First-principles data

G0W0@r²SCAN (with r²SCAN's spin-orbit coupling added) run on orthorhombic Zn5In4As4Te5 [Cmc21, No. 36] finished: calculated least direct gap by G0W0 with spin-orbit coupling = 0.95 eV, calculated excess of the least direct gap over the band gap by G0W0 with spin-orbit coupling = 0.00 eV